{"formula": "YRu2GeC", "sg": "Cmcm", "xc": "DFT (PBEsol)", "DOS near EF (about ±0.2 eV) [states/eV per atom]": 0.533}
{"formula": "monoclinic Al5 Ni1 Ru4", "sg": "C2/m", "case": "-3% uniaxial strain along [010]", "xc": "HSE06 hybrid DFT", "DOS near EF (about ±0.2 eV) [states/eV per atom]": 0.231, "strain-induced change in total energy [meV atom⁻¹]": 12.40, "stress along the uniaxial loading direction (positive for tension) [GPa]": -10.23}
{"formula": "hexagonal Ni1 Te2", "sg": "P6_3/mmc", "xc": "r²SCAN+rVV10", "DOS near EF (about ±0.2 eV) [states/eV per atom]": 0.528, "energy per atom referenced to the R-3m structure [meV atom⁻¹]": 76.70}
{"formula": "tetragonal Co4 Ta5 W1", "sg": "P4/mmm", "xc": "DFT (PBEsol)", "DOS near EF (about ±0.2 eV) [states/eV per atom]": 1.073}
{"formula": "monoclinic Co1 Se2", "sg": "C2/m", "case": "at 3 GPa", "xc": "DFT (PBEsol)", "DOS near EF (about ±0.2 eV) [states/eV per atom]": 0.318}
{"formula": "purple plague (AuAl2)", "sg": "Fm-3m", "xc": "rMS-RPBEl", "DOS near EF (about ±0.2 eV) [states/eV per atom]": 0.301, "Fermi-surface average of vF [10⁵ m/s]": 11.09}
{"formula": "monoclinic Ag1 Pt2 Ru3", "sg": "Cm", "case": "+0.5% biaxial strain in the (001) plane", "xc": "DFT (PBEsol)", "DOS near EF (about ±0.2 eV) [states/eV per atom]": 1.153, "strain-induced change in total energy [meV atom⁻¹]": 1.143, "avg. in-plane stress (+ = tension) [GPa]": 2.557}
{"formula": "orthorhombic Fe5 Pd1 Pt4", "sg": "Pmmm", "case": "at 8 GPa", "xc": "r2SCAN meta-GGA", "DOS near EF (about ±0.2 eV) [states/eV per atom]": 0.553, "spin polarization ratio near the Fermi energy [%]": -52.80, "largest on-site spin moment [μB]": 3.303}